DFT results

compound & case & method & remark & (+2/0) charge transition level above the Si VBM [eV] \\
\hline
an O vacancy near the interface of SiO2 on Si(111) & 2.2 Å into the amorphous SiO2 from interface 2, at a site bonded to 2 Si & r2SCAN meta-GGA & one site in one model; one charge is only metastable; its rebonding leaves an atom further out short of a bond; the same calculation in HSE06 missed its lab check & -0.52 \\